Computed values

Q: What does DFT-r2SCAN give for Sn2Ag2La [P21/m]?
A: The calculated VBM–CBM gap is 0.00 eV.

Task: estimate the DFT-HSE06 result for LuLi3Br6 [C2/c].
Answer: calculated VBM–CBM gap 5.66 eV

Q: What does DFT-r2SCAN give for La2ScRh4P3 [P-4m2]?
A: The calculated VBM–CBM gap is 0.00 eV.

Task: estimate the DFT-HSE06 result for Hf3Rb4S14 [C2/c].
Answer: calculated VBM–CBM gap 2.85 eV

Task: estimate the DFT-HSE06 result for TlRbCs2F4 [P2/m].
Answer: calculated VBM–CBM gap 5.28 eV

Task: estimate the DFT-HSE06 result for UTl2KBr8 [P2/m].
Answer: calculated VBM–CBM gap 1.51 eV

Task: estimate the DFT-HSE06 result for CoNiBa2N2 [Pmmm].
Answer: calculated VBM–CBM gap 0.00 eV

Q: What does DFT-HSE06 give for OsAlCa2O6 [P21/c]?
A: The calculated VBM–CBM gap is 2.11 eV.